Calculated properties

Within r2SCAN+rVV10, an inhibitor layer of butylamine (bound by BuNH2 + OH* → C4H10N* + H2O) on amorphous SiO2 with 4.1 OH per nm² (1.45 nm² cell, 0.7 molecules per nm²) (remark: one patch of a glass that a learned potential made; the slab has a lower form; this layer may not form) is found to have a mean d(N-Si) of the bonds to the surface of 1.68 Å, a mean Bader charge summed over the atoms of a molecule's largest adsorbed fragment of -0.77 e and a change in the cell's dipole moment from the uninhibited surface (positive if its positive end points outward) of 0.06 e Å.